Computed values

[DFT (PBEsol)] Σ3 (112)[1-10] symmetric tilt grain boundary in CsCl-type RuAl with interstitial H, solute coverage of one atom per 0.87 nm² (remark: not checked against measurements): ΔE_seg for the preferred segregation site, vs an interstitial site in bulk RuAl (<0 = bound) = -0.35 eV